{"formula": "Pt2NiCd", "sg": "No. 12", "case": "(010) biaxial strain, ε = +1%", "xc": "LDA", "theoretical bandgap [eV]": 0.00}
{"formula": "KNiO2", "sg": "I-42d", "xc": "GGA-PBE", "remark": "doubtful", "cell length c [Å]": 7.561}